First-principles data

| Compound | Space group | Case | Method | Remark | Result | measured |
|---|---|---|---|---|---|---|
| ordered GeSe0.5S0.5 | Pmn2_1 | - | r2SCAN+rVV10 | - | rigidity modulus 22 GPa; Young's modulus (Y) 53 GPa | - |
| ordered W0.5Mo0.5O3(102) surface | P2_1 | - | band alignment in G0W0 (on r2SCAN's bands) | - | G0W0 ionization potential 9.77 eV; G0W0 electron affinity of the most stable surface 6.48 eV | - |
| ordered CdGe0.25Si0.75Sb0.25As1.75 | P1 | - | r2SCAN+rVV10 | - | V/N 25 Å³/atom | - |
| ordered Ba0.5Sr0.5HfO3 | P4/mmm | - | derived from r2SCAN, and from the RPA on the lowest face (on RPBE's orbitals, with r2SCAN's relaxation) | - | KIc (Griffith, RPA) 0.84 MPa √m | - |
| Hf2N2Te | P-3m1 | elements: metals | DFT (r2SCAN) | - | minimum swap energy ΔE_swap over pairs of unlike atoms 8.03 eV | - |
| WTeO6 | R-3 | - | r2SCAN+U+rVV10 | - | V/N 12 Å³/atom | - |
| beryllia | P6_3/mmc | - | r2SCAN+rVV10 | - | formation energy per atom -2.9 eV per atom | BeO (wurtzite, P63mc): formation enthalpy -608 kJ/mol |
| Pb8La4V5S22 | P-1 | - | r2SCAN+rVV10 | - | rigidity modulus 23 GPa; Young's modulus (Y) 60 GPa | - |
| K2HfZr3N6 | Amm2 | - | DFT (r2SCAN) | - | mass density 5.44 g/cc; decomposition energy ΔEd (compound minus competing phases) 3 meV atom⁻¹; cohesive energy of the solid 6.05 eV per atom | - |
| Hf3VC3N | I4_132 | - | DFT (r2SCAN) | the magnetic order is undecided | highest magnetic moment on any atom 0.80 μB; net magnetization 0.00 T; absolute DOS spin polarization at EF 0.00 %; energy of the lowest non-ferromagnetic order relative to the ferromagnetic state -3 meV per magnetic atom | - |
| Ag2CdO4 | Fd-3m | - | DFT (r2SCAN) | - | computed bandgap energy 0.0 eV | - |
| TlScO2 | R-3m | - | DFT (r2SCAN) | - | V/N 15 Å³/atom | - |
| NiPd2Te2 | P21/m | (40-1) surface, no spin | DFT (r2SCAN) | - | electron work function 4.7 eV | - |
| YAl3C3 | Pnma | - | DFT (r2SCAN) | - | formation energy per atom -0.4 eV per atom | - |
| Li7Sr8Mg2MnGa8Al14N31 | P1 | - | hybrid DFT (HSE06) | - | computed Eg^dir 3.02 eV; computed band gap with SOC 2.98 eV | - |
| Cs2Sc6S9(0001) surface | P-31m | - | DFT (r2SCAN) | - | surface energy σ 0.2 J/m² | - |
| LaV3O9 | P2_1/m | - | DFT (r2SCAN) | - | mass density 4.19 g/cc; decomposition energy ΔEd (compound minus competing phases) 15 meV atom⁻¹; cohesive energy of the solid 6.18 eV per atom | - |
| NiNb7S16 | P2/m | - | hybrid DFT (HSE06) | - | computed Eg^dir 0.32 eV | - |
| MgZnGa2S5 | P3m1 | - | hybrid DFT (HSE06) | - | magnetic moment per atom 0.0 μB per atom | - |
| IrCu | Fd-3m | - | DFT (r2SCAN) | - | formation energy per atom 0.1 eV per atom | - |
| Pd3Au7 | C2/m | - | DFT (r2SCAN) | - | mass density 16.86 g/cc; decomposition energy ΔEd (compound minus competing phases) 18 meV atom⁻¹; cohesive energy of the solid 3.71 eV per atom | - |
| Mn6Co13 | R-3 | - | DFT (r2SCAN) | - | magnetic moment per atom 2.3 μB per atom | - |
| ordered CoSn1.75Ge0.25(010) surface | Amm2 | slab: large | DFT (r2SCAN) | - | r2SCAN-calculated adsorption energy E_ads for CH3 0.55 eV | - |
| AcInO3 | Pnma | start: r²SCAN | G0W0 from r2SCAN | - | minimum direct G0W0 band gap (r2SCAN starting point) 4.32 eV; smallest vertical gap minus band gap by single-shot GW on r2SCAN orbitals 0.00 eV | - |